Simulation summary

silver interstitial close to the amorphous HfO2/amorphous InGaZn4O7 interface, depth 3.7 Å in amorphous InGaZn4O7 measured from interface 2, bonds to 4 O in the +5 charge state and to 3 O and 3 Zn in the +1 state | TASK (remark: one site in one model; a metastable level in HSE06; the glass itself may hold the carrier; includes a wider rearrangement of the stack; the defect moves or rebonds away from this site; its depth differs with its charge) | (+4/+1) charge transition level above the a-InGaZn4O7 VBM: 0.09 eV | (+2/+1) charge transition level above the a-InGaZn4O7 VBM: 0.15 eV
carbon interstitial close to the amorphous Al2O3/amorphous InGaZn4O7 interface, 3.5 Å into the amorphous InGaZn4O7 from interface 2, bonded to 3 O at charge +4, bonded to 1 In + 2 O at charge +2 | HISS (remark: one site in one model; a metastable level in HSE06; includes a wider rearrangement of the stack; the same calculation in HSE06 missed its lab check) | (+3/+2) charge transition level above the a-InGaZn4O7 VBM: 1.03 eV